DFT results

| Formula | Symmetry | System | Functional | Remark | Result |
|---|---|---|---|---|---|
| Au1 Ir3 La2 Sn4 | P-4m2, No. 115 | - | r2SCAN meta-GGA | - | average volume per atom 23 Å³ per atom |
| B3 Ca4 Dy1 O10 | Cm, No. 8 | - | r2SCAN meta-GGA | - | single-crystal elastic constant C11 182 GPa; single-crystal elastic constant C12 70.9 GPa; single-crystal elastic constant C13 85.8 GPa; single-crystal elastic constant C22 185 GPa; single-crystal elastic constant C23 72.1 GPa; single-crystal elastic constant C33 170 GPa |
| Ga3 Hf3 Zr2 | P63/mcm, No. 193 | - | r2SCAN meta-GGA | - | net magnetic moment μ 0.1 μB per atom |
| Ga1 In1 Sn2 | P4/mmm, No. 123 | - | r2SCAN meta-GGA | metallic, and in good metals electrons carry most of the heat | K/G 5.99; speed of longitudinal sound waves 2.87 km/s; transverse sound velocity 1.06 km/s; average sound velocity 1.20 km/s; Debye temperature 123 K; minimum lattice thermal conductivity κ_min 0.33 W/(m K) |
| C18H18N4O10S2 | P-1, No. 2 | - | r2SCAN+rVV10 | - | average volume per atom 10 Å³ per atom |
| Ba3 Si1 | Pnma, No. 62 | - | r2SCAN+rVV10 | - | density of states at the Fermi energy 0.43 per eV per atom |
| La4NiPd3 | Pmm2 | - | r2SCAN meta-GGA | - | single-crystal elastic constant C11 91.9 GPa; single-crystal elastic constant C12 55.6 GPa; single-crystal elastic constant C13 53.8 GPa; single-crystal elastic constant C22 88.0 GPa; single-crystal elastic constant C23 65.8 GPa; single-crystal elastic constant C33 80.9 GPa |
| Ni4IrCu3 | P2/c | 193Ir Mössbauer spectrum | r2SCAN meta-GGA | - | Ir isomer shift δ (vs. Ir metal) 0.79 mm/s |
| LaAg2InF8 | P2/m | - | r2SCAN meta-GGA | - | K/G 3.57; speed of longitudinal sound waves 4.09 km/s; transverse sound velocity 1.85 km/s; average sound velocity 2.08 km/s; Debye temperature 254 K; minimum lattice thermal conductivity κ_min 0.72 W/(m K) |
| B2 Ca2 Fe1 Ru1 | P-4m2, No. 115 | - | r2SCAN+rVV10 | - | interband contribution to ε2 at 3 eV 7.9; interband contribution to ε2 at 5 eV 5.3 |
| Au2 Sb2 Sr3 | C2/m, No. 12 | - | r2SCAN+rVV10 | - | CIELAB lightness 65; CIELAB a* 1; colour coordinate b* -13; chroma C* 13 |
| Ag2 Gd2 Se3 Te1 | Cm, No. 8 | - | r2SCAN+rVV10 | - | electron effective mass at 20° from the c axis 0.35 m₀; electron m* at 2° relative to [101] 0.40 m₀; electron m* (∥ b) 0.78 m₀ |
| Mn3 Sn1 | Pm-3n, No. 223 | - | r2SCAN meta-GGA | - | manganese electric field gradient (Vzz) -5.72 ×10²¹ V/m²; asymmetry parameter η of the Mn EFG tensor 0.00; Mn NQCC (absolute value) 45.6 MHz; highest-frequency Mn NQR line 13.7 MHz; tin electric field gradient (Vzz) 2.89 ×10²¹ V/m²; asymmetry parameter η of the Sn EFG tensor 0.25 |
| MoIrPt2 | Pmm2 | - | r2SCAN meta-GGA | - | interband contribution to ε2 at 0.5 eV 68; interband contribution to ε2 at 0.75 eV 69; interband contribution to ε2 at 1 eV 58; interband contribution to ε2 at 1.25 eV 44; interband contribution to ε2 at 1.5 eV 46; interband contribution to ε2 at 2 eV 46 |
| Ba2 Ga2 Pd3 | C2/m, No. 12 | - | r2SCAN meta-GGA | - | real part of the dielectric constant at a wavelength of 633 nm -2.1; imaginary part of the dielectric function at 633 nm 10 |
| ScPt2Cu | I4/mmm | - | r2SCAN meta-GGA | - | (ρλ)_max (worst transport axis) 14.5 ×10⁻¹⁶ Ω m² |
| Ba1 Ge2 La1 Zn2 | P-3m1, No. 164 | - | r2SCAN meta-GGA | - | CIELAB lightness 72; CIELAB a* 6; colour coordinate b* 5; chroma C* 7 |
| Ga1 In1 Sn1 | I4mm, No. 107 | - | r2SCAN meta-GGA | elastically unstable | density ρ 7.01 g/cc |
| GeS2 (germanium disulphide) | Ibam, No. 72 | - | r2SCAN+rVV10 | - | density of states effective mass for electrons 0.64 m₀; effective conduction band density of states (300 K) 1.3e+19 per cm³; energy separation to the next conduction band 1.76 eV; mh 2.2 m₀; valence band DOS mass 3.3 m₀; effective density of states in the valence band at room temperature 1.5e+20 per cm³ |
| Cs2 Ga1 Rb1 Sb2 | Ibam, No. 72 | - | r2SCAN+rVV10 | - | ⟨q_Bader⟩(Cs) 0.69 e; ⟨q_Bader⟩(Rb) 0.69 e; ⟨q_Bader⟩(Ga) 0.27 e; ⟨q_Bader⟩(Sb) -1.18 e |
| Au5 Pd2 Y1 | Pbam, No. 55 | - | r2SCAN meta-GGA | - | reflectivity at 450 nm 49 %; reflectivity at 550 nm 53 %; reflectivity at 633 nm 57 %; reflectivity at 650 nm 58 % |
| Cr2 Pd1 Se4 | Fd-3m, No. 227 | - | r2SCAN + spin-orbit coupling | - | magnetic polarization J (spin only) 0.42 T |
| Ge1 I8 Na3 Tl3 | R-3m, No. 166 | - | r2SCAN+rVV10 | - | sodium electric field gradient (Vzz) 0.135 ×10²¹ V/m²; asymmetry parameter η of the Na EFG tensor 0.60; Na NQCC (absolute value) 0.340 MHz; highest-frequency Na NQR line 0.180 MHz; thallium electric field gradient (Vzz) -5.02 ×10²¹ V/m²; asymmetry parameter η of the Tl EFG tensor 0.58 |
| Cu1 Na3 O2 | Ibam, No. 72 | - | r2SCAN meta-GGA | - | valence-band separation Ev1 − Ev2 0.44 eV |